Simulation summary

We ran r2SCAN meta-GGA on a neutral Se-on-S antisite (site 1 of 3) in Mg2SSe (space group Cm) (36-atom cell, from the pure elements) and found that its E_f is 0.38 eV. When a neutral Ge interstitial in Mg2TiGeO6 (space group R3) (40-atom cell, from the pure elements) is calculated with TPSS (remark: doubtful: it includes the strain energy of another functional's geometry), the E_f is 5.87 eV. When V_C^0 (site 8 of 8) in TiSiC2 (space group P3m1) (relative to the pure elements, supercell of 48 atoms) is calculated with DFT-LDA (remark: doubtful: it includes the strain energy of another functional's geometry), the E_f is 1.36 eV. When Te_Sb^0 (site 2 of 3) in BiSb3SeTe5 (space group Cm) (relative to the pure elements, supercell of 30 atoms) is calculated with MACE-MPA-0+D3(BJ) (machine-learned potential), the E_f is 0.70 eV. We ran MACE-MPA-0 (machine-learned potential) on a neutral Al vacancy in MgInAlO4 (space group R3m) (28-atom cell, from the pure elements) and found that its E_f is 10.86 eV. We ran r2SCAN meta-GGA on a neutral As vacancy in AlAs (space group Pa-3) (32-atom cell, Al-rich) (remark: doubtful: it includes the strain energy of another functional's geometry) and found that its E_f is 2.60 eV. When a neutral Sb-on-Ni antisite in NiSbSe4 (space group P2/m) (24-atom cell, from the pure elements) is calculated with PET-OMat-S (machine-learned potential) (remark: doubtful: it relaxed to a cell whose proportions differ from the given one's by over 8%), the E_f is 0.58 eV. When a neutral Sn-on-Cd antisite in Pt2CdSn (space group P-6m2) (32-atom cell, from the pure elements) is calculated with SevenNet-l3i5 (machine-learned potential), the E_f is -0.81 eV. When a neutral Al-on-Sc antisite in ScAlO3 (space group R3c) (40-atom cell, from the pure elements) is calculated with DFT (PBEsol), the E_f is 1.67 eV. We ran MACE-MPA-0 (machine-learned potential) on O_i^0 in AlNbO4 (space group Pbcn) (relative to the pure elements, supercell of 48 atoms) and found that its E_f is 2.36 eV. When a neutral S vacancy in Pb2SSe (space group R-3m) (28-atom cell, from the pure elements) is calculated with DFT-LDA (remark: doubtful: it includes the strain energy of another functional's geometry), the E_f is 2.51 eV. We ran r2SCAN+rVV10 on V_In^0 (next to 1 N) in In3AlNP3 (space group Amm2) (relative to the pure elements, supercell of 32 atoms) and found that its E_f is 4.45 eV. We ran PET-OMat-S+D3(BJ) (machine-learned potential) on V_Se^0 (next to 3 Ga) in a sheet of ordered In0.5Ga0.5Se (supercell of 36 atoms at an in-plane biaxial strain of +2%, chemical potentials of the pure elements) and found that its E_f is 2.92 eV. When Pt_Se^0 (next to 2 Pt and 1 Sn) in SnPtS2Se2 (space group Pm) (relative to the pure elements, supercell of 24 atoms) is calculated with rev-vdW-DF2, the E_f is 1.22 eV. We ran PET-OMat-S+D3(BJ) (machine-learned potential) on V_In^0 (site 1 of 4) in ordered InTe0.5Se0.25S0.25 (space group P3m1) (relative to the pure elements, supercell of 32 atoms) and found that its E_f is 2.53 eV. We ran revPBE on V_Ga^0 (next to 3 N) in Ga3AlN3As (space group P3m1) (relative to the pure elements, supercell of 32 atoms) (remark: doubtful: it includes the strain energy of another functional's geometry) and found that its E_f is -1.09 eV.